First-principles data

Within r2SCAN+U, NiBO3 (R-3c) is found to have a formation energy of -1.76 eV/atom.
Within r2SCAN+U, Tl2PbCu(NO2)6 (Fmmm) is found to have a formation energy of -0.52 eV/atom.
Within r2SCAN+rVV10, LiCdScBr6 (P-31c) is found to have a formation energy of -1.57 eV/atom.
Fr2KRuF6 (Fm-3m) was studied in r2SCAN, where its formation energy equals -2.63 eV/atom.
Within r2SCAN, SrScZn4 (P6/mmm) is found to have a formation energy of -0.38 eV/atom.
Within r2SCAN, Y3RuAu2 (P4/mmm) is found to have a formation energy of -0.75 eV/atom.
SrMnRuP2 (I-4m2) was studied in r2SCAN, where its formation energy equals -0.92 eV/atom.
Sc2TaRu5Si2 (P4/mbm) was studied in r2SCAN, where its formation energy equals -0.76 eV/atom.